{"formula": "trigonal ZrNb2CN2", "sg": "P-3m1", "case": "Pb_Zr defect, 1 in 4", "xc": "PET-OMat-S (machine-learned potential)", "ΔE_sub [eV]": 6.2}
{"formula": "tetragonal SrAcO2I", "sg": "I4mm", "case": "Br_I defect, 1 in 5", "xc": "DFT (PBEsol)", "ΔE_sub [eV]": -0.3}
{"formula": "monoclinic ScO2", "sg": "C2/m", "case": "Zr_Sc defect, 1 in 8", "xc": "WC", "remark": "doubtful: it includes the strain energy of another functional's geometry", "ΔE_sub [eV]": 0.8}
{"formula": "ZrTi6Sn4", "sg": "C2/m", "case": "Sb substituting for Sn (12-fold site), 1 in 12", "xc": "DFT (PBEsol)", "ΔE_sub [eV]": -0.4}
{"formula": "monoclinic In4Ga3N7", "sg": "Cm", "case": "S_N defect (site 6 of 7), 1 in 21", "xc": "r²SCAN+D3(BJ)-ATM", "ΔE_sub [eV]": 0.4}
{"formula": "chalcopyrite CuBSe2", "sg": "I-42d", "case": "Ga_B defect, 1 in 8", "xc": "hybrid DFT (HSE06)", "ΔE_sub [eV]": -1.2}
{"formula": "monoclinic Sc6SiS5", "sg": "C2/m", "case": "Ge_Si defect, 1 in 4", "xc": "MACE-MPA-0 (machine-learned potential)", "ΔE_sub [eV]": -0.2}
{"formula": "tetragonal Ca4MgAg3", "sg": "P4/mmm", "case": "Au_Ag defect (site 2 of 3), 1 in 12", "xc": "vdW-DF2", "remark": "doubtful: it includes the strain energy of another functional's geometry", "ΔE_sub [eV]": -1.0}
{"formula": "orthorhombic MgCuVO4", "sg": "Cmcm", "case": "P_O defect (4-fold site), 1 in 16", "xc": "WC", "remark": "doubtful: it includes the strain energy of another functional's geometry", "ΔE_sub [eV]": 5.4}
{"formula": "tetragonal Ir3Rh", "sg": "P4/mmm", "case": "Cu_Ir defect (next to 12 Ir), 1 in 24", "xc": "DFT (r2SCAN)", "ΔE_sub [eV]": 0.4}
{"formula": "tetragonal GeSe2", "sg": "I-42d", "case": "C_Ge defect, 1 in 10", "xc": "MACE-MPA-0 (machine-learned potential)", "ΔE_sub [eV]": 3.2}
{"formula": "Pd2AuAl", "sg": "P4/mmm", "case": "Cu substituting for Pd, 1 in 16", "xc": "hybrid DFT (HSE06)", "remark": "doubtful: it includes the strain energy of another functional's geometry", "ΔE_sub [eV]": 1.1}
{"formula": "monoclinic Fe5CoGe6", "sg": "P2/m", "case": "Si_Ge defect (next to 2 Co and 4 Fe), 1 in 12", "xc": "MACE-MPA-0 (machine-learned potential)", "ΔE_sub [eV]": -0.4}
{"formula": "hexagonal NbSe2", "sg": "P6_3/mmc", "case": "Al_Nb defect (site 1 of 2), 1 in 12", "xc": "r²SCAN+rVV10+SOC", "remark": "doubtful: it includes the strain energy of another functional's geometry", "ΔE_sub [eV]": 1.2}
{"formula": "rhombohedral HgIn4P4S", "sg": "R3m", "case": "Ga_In defect (site 2 of 4), 1 in 16", "xc": "DFT (LDA)", "remark": "doubtful: it includes the strain energy of another functional's geometry", "ΔE_sub [eV]": -0.3}
{"formula": "Ti3TaC2N2", "sg": "R-3m", "case": "Zr substituting for Ta, 1 in 4", "xc": "DFT (r2SCAN)", "ΔE_sub [eV]": -0.1}